orthorhombic Y$_{3}$C in Immm; rev-vdW-DF2; volume per atom 25.0 Å³/atom